DFT results

1. monoclinic Mg2 Se3 Sn2 Te1 in Cm, -3% biaxial (100) strain at constant perpendicular cell length: r²SCAN mean distance to the closest neighbouring atom 2.795 Å, shortest center-to-vertex distance in the Sn coordination polyhedron 2.893 Å, longest Sn–neighbour distance in the first coordination sphere 3.077 Å
2. cubic Au1 Hf1 Zn2 in F-43m, lattice fixed to that of HfPdZn2: r²SCAN mean distance to the closest neighbouring atom 2.737 Å, mean distance between the gold site and the 8 closest atoms 2.737 Å